Calculated properties

crystal, case, functional, remark, r(F-C) [Å], z − z(top heavy atom of the adsorbate-free surface) [Å]
"aminated monoclinic HfO2(001), with 3.8 bridging NH2 and 3.8 bridging OH per nm²", "F atom (bonded to C; one of 6 alike) of intact adsorbed hexafluoroacetylacetone (enol), coverage 0.95 per nm²", r2SCAN+rVV10, "the surface is metastable, as it has a lower form; at best metastable, as a reacted form is lower; a bond of the surface opens", 1.34, 4.1